Computed values

Within r²SCAN, a neutral vacancy on the ruthenium sublattice (VRu) in NbRuGe (P6̄m2, no. 187) (relative to the pure elements, supercell of 36 atoms) (remark: doubtful) is found to have an E_f of 2.3 eV.

Within HSE06, neutral antisite manganese on the palladium sublattice (MnPd) (site 1 of 5) in WMnPd₁₄ (P4/mmm, no. 123) (relative to the pure elements, supercell of 32 atoms) (remark: doubtful: it includes the strain energy of another functional's geometry) is found to have an E_f of -1.9 eV.

Within HSE06, neutral antisite gallium on the aluminum sublattice (GaAl) (site 1 of 3) in ordered In₀.₂Ga₀.₂Al₀.₆P (Cm, no. 8) (relative to the pure elements, supercell of 30 atoms) (remark: doubtful: it includes the strain energy of another functional's geometry) is found to have an E_f of 0.5 eV.

A neutral vacancy on the boron sublattice (VB) in Rh₂ZnB (P2₁/m, no. 11) (relative to the pure elements, supercell of 32 atoms) was studied in r²SCAN, where its E_f equals 1.8 eV.

A neutral vacancy on the magnesium sublattice (VMg) (site 1 of 3) in CsMg₃CdAs₃ (Pmm2, no. 25) (relative to the pure elements, supercell of 32 atoms) was studied in HSE06 (remark: doubtful: it includes the strain energy of another functional's geometry), where its E_f equals 3.6 eV.

Neutral antisite zinc on the magnesium sublattice (ZnMg) in ordered Mg₀.₅Zn₀.₅S (Pna2₁, no. 33) (relative to the pure elements, supercell of 32 atoms) was studied in PBEsol, where its E_f equals 1.2 eV.

Within LDA, a neutral vacancy on the nitrogen sublattice (VN) (site 1 of 3) in Ti₇CN₆ (C2/m, no. 12) (relative to the pure elements, supercell of 42 atoms) (remark: doubtful: it includes the strain energy of another functional's geometry) is found to have an E_f of 3.5 eV.

Within MACE-MPA-0 (machine-learned potential), a neutral vacancy on the carbon sublattice (VC) in Si₃C (Cmcm, no. 63) (32-atom supercell, C-rich conditions) (remark: doubtful: it relaxed to a cell whose proportions differ from the given one's by over 8%) is found to have an E_f of 0.9 eV.

The neutral argon interstitial (Arᵢ) in YAlSi (I4₁md, no. 109) (relative to the pure elements, supercell of 30 atoms) was studied in r2SCAN+D3(BJ) (remark: doubtful: it includes the strain energy of another functional's geometry), where its E_f equals 6.1 eV.

Neutral antisite gold on the iridium sublattice (AuIr) in LaIrAuAl₅ (Imm2, no. 44) (relative to the pure elements, supercell of 32 atoms) was studied in r²SCAN, where its E_f equals 1.2 eV.

A neutral vacancy on the selenium sublattice (VSe) (site 4 of 7) in ordered Sn₀.₂₅Ge₀.₇₅Se₀.₈₇₅Te₀.₁₂₅ (Pm, no. 6) (relative to the pure elements, supercell of 32 atoms) was studied in HSE06 (remark: doubtful: it includes the strain energy of another functional's geometry), where its E_f equals 2.5 eV.

Within BEEF-vdW, neutral antisite barium on the gold sublattice (BaAu) (8-fold site) in BaAu₃Si (C2/m, no. 12) (relative to the pure elements, supercell of 30 atoms) (remark: doubtful: it includes the strain energy of another functional's geometry) is found to have an E_f of 1.5 eV.

Within PBEsol, a neutral vacancy on the tin sublattice (VSn) (8-fold site) in Sr₂AgSn₅ (I4mm, no. 107) (relative to the pure elements, supercell of 32 atoms) (remark: doubtful) is found to have an E_f of 0.8 eV.

A neutral vacancy on the iron sublattice (VFe) in FeIr₆Pt (P4/mmm, no. 123) (relative to the pure elements, supercell of 32 atoms) was studied in rMS-RPBEl (remark: doubtful: it includes the strain energy of another functional's geometry), where its E_f equals 2.8 eV.

A neutral N-on-P antisite (site 2 of 4) in Ga6AlN3P4 (R3m) (56-atom cell, from the pure elements) was studied in PET-OMAD-S (machine-learned potential), where its E_f equals -0.3 eV.

Neutral antisite ruthenium on the titanium sublattice (RuTi) (site 3 of 3) in Ti₃Ta₂NbRu₆ (P4mm, no. 99) (relative to the pure elements, supercell of 24 atoms) was studied in N12, where its E_f equals 2.1 eV.